DFT results

GGA-PBEsol gives SrIn5 (P6/mmm) an average DOS within approximately ±0.2 eV of the Fermi level of 0.486 states/eV per atom.

GGA-PBEsol gives a neutral Ga-on-Hf antisite (next to 10 Cu, 2 Ga and 2 Hf) in Hf2Cu3Ga (Fmmm) (36-atom cell, from the pure elements) an E_form of 0.84 eV.

r²SCAN gives Au(Ir) (site 2 of 4) in RhIr9Nb2 (P4/mmm) (11.1% Au) a lattice constant a of 3.890 Å, a unit-cell edge length c of 11.77 Å, a mean dopant–neighbour distance over the 12 closest atoms of 2.807 Å and an atomic volume change ΔΩ/Ω0 of 1.667 %.

GGA-PBEsol gives the Sn6CuCo(10-10) surface (R-3) (3.5 Å film) a surface formation energy of 0.66 J/m2.

GGA-PBEsol predicts that Zn4AgNi (C2/m) has a computed band gap of 0.00 eV.

GGA-PBEsol predicts that Mg6Te5Se (C2/m) (remark: doubtful) has a hole effective mass (harmonic mean over directions) of 0.554 m0.

BLYP gives Zn2AlIn2MnS8 (C2/m) a magnetization M of 0.29 μB per atom.

r²SCAN gives the PuOF(100) surface (P4/nmm) (5.9 Å film) (remark: doubtful: it includes the strain energy of another functional's geometry) a surface formation energy of 0.85 J/m2.

GGA-PBEsol predicts that Au(Zn) (site 2 of 2) in Zn2CdS3 (P6_3mc) (1 in 16) (remark: doubtful: the moment doesn't fit the electron count, so bands are partly filled on this k-mesh) has a total spin moment per cell of 0.556 Bohr magnetons and a highest spin magnetic moment among all atomic sites of 0.130 Bohr magnetons.

r2SCAN+rVV10 gives neutral V(Se) (site 6 of 7) in Zn6MgSe7 (R3m) (42-atom cell, from the pure elements) an E_form of 3.91 eV.

PBEsol+DMFT predicts that neutral v(O) (next to 5 Mg and 1 V) in VMg6CaO8 (P4/mmm) (32-atom cell) has a long-time d-shell moment in the paramagnet (maximum over sites) of 2.960 Bohr magnetons and a maximum equal-time d-shell moment of 3.059 Bohr magnetons.

r²SCAN gives the W2GeSi3(010) surface (Immm) (4.0 Å film) an average DOS within approximately ±0.2 eV of the Fermi level of 0.959 states/eV per atom.

AM05 predicts that Ni3Mg2As (P6_3/mmc) has an average DOS within approximately ±0.4 eV of the Fermi level of 0.529 states/eV per atom.

r²SCAN gives Pb(Mo) in Mo2NbTi (P4/mmm) (1 in 16) (remark: doubtful) a substitutional energy of 0.10 eV.

r²SCAN predicts that LiMn2Rh3 (P4/mmm) has a magnetization M of 1.29 μB per atom.

HSE predicts that the Mo3Nb2Ta(100) surface (Pmma) (9.1 Å film) has a work function φ of 4.68 eV.

PET-OMAD-S (machine-learned potential) gives Sn(Zr) (17-fold site) in Ga3Zr5O (P6_3/mcm) (1 in 20) a substitutional energy of 1.66 eV.

vdW-DF2 gives neutral Mo(Al) (next to 6 Al, 3 Mo and 3 Nb) in AlMoNb2C2 (P3m1) (48-atom cell, from the pure elements) (remark: doubtful: it includes the strain energy of another functional's geometry) an E_form of 1.45 eV.

GGA-PBEsol gives neutral V(Al) in AlY4S3 (Cmmm) (32-atom cell) an average DOS within approximately ±0.4 eV of the Fermi level of 0.433 states/eV per atom.

rMS-RPBEl gives Mg6SeSTe4 (Cm) a V/N of 31.4 A^3/atom.

r²SCAN gives HgAgCuSiS4 (Pc) a me* of 0.19 m0.

GGA-PBEsol predicts that the Al6NiRu3(010) surface (Amm2) (8.6 Å film) has a work function φ of 4.74 eV.

GGA-PBEsol predicts that Zn3PtPd3Mn (Pmmm) has a formation energy referenced to the Pmmm phases of MnPd4Zn3 and MnPt4Zn3 of -14.14 meV/atom, a Poisson's ratio (Voigt–Reuss–Hill average) of 0.329, a longitudinal sound velocity vl (polycrystalline) of 4.783 km/s, a transverse wave speed cT in a polycrystalline solid of 2.413 km/s and a Debye temperature ΘD from the average sound velocity of 335.0 K.

HSE gives Hg substituting for Tl in a sheet of CaTlI3 (1 in 6) a substitutional energy of 1.60 eV.